Simulation summary

EuCdSn (space group P6_3mc); LDA+U+SOC (remark: doubtful); density of states within about 0.2 eV of the Fermi level 0.129 states/eV per atom
Y2ZrRh3 (space group P-3m1), (10-10) surface, 8.2 Å film; r²SCAN+SOC; density of states within about 0.2 eV of the Fermi level 0.500 states/eV per atom
In2PAs (space group P-6m2); PBEsol; density of states within about 0.2 eV of the Fermi level 0.355 states/eV per atom; mean Fermi velocity 7.587 10⁵ m/s
YGe3(110) surface (space group Cmcm), film thickness 11.8 Å; r²SCAN; density of states within about 0.2 eV of the Fermi level 0.392 states/eV per atom
Hf4BiAsP2(11-20) surface (space group P-6m2), film thickness 7.5 Å; PBEsol; density of states within about 0.2 eV of the Fermi level 0.565 states/eV per atom
PdNb2Te6 (space group C2/m), freestanding sheet, 1-layer slab; mTASK; density of states within about 0.2 eV of the Fermi level 0.210 states/eV per atom
Ag5Sn (space group Cmmm), (100) surface, 4.2 Å film; PBEsol; density of states within about 0.2 eV of the Fermi level 0.368 states/eV per atom
BaSrCuGe, (11-20) film, about 9 Å thick (on the ordered crystal's own axes), with La for the outermost Ba; SOGGA; density of states within about 0.2 eV of the Fermi level 0.892 states/eV per atom; spin polarisation near the Fermi level 3.06 %; largest spin moment on one atom 0.042 μB
La5P4Sb (space group C2/m), (100) surface, 18.6 Å film; vdW-DF-cx; density of states within about 0.2 eV of the Fermi level 0.223 states/eV per atom
Ir3Co4(11-20) surface (space group R3m), film thickness 6.6 Å; PBEsol; density of states within about 0.2 eV of the Fermi level 1.343 states/eV per atom; spin polarisation near the Fermi level -22.17 %; largest spin moment on one atom 1.893 μB
PtNi5(110) surface (space group P4/mmm), film thickness 3.6 Å; r²SCAN; density of states within about 0.2 eV of the Fermi level 1.288 states/eV per atom; spin polarisation near the Fermi level -74.83 %; largest spin moment on one atom 0.925 μB
MoNi5 (space group P-62m); r²SCAN+rVV10; density of states within about 0.2 eV of the Fermi level 1.097 states/eV per atom